DFT results

Interstitial Cl in wurtzite AlN in P63mc was studied in DD-RSH-CAM (remark: this charge state isn't settled), where its Cl–N nearest-neighbour bond length for charge +2 equals 1.61 Å.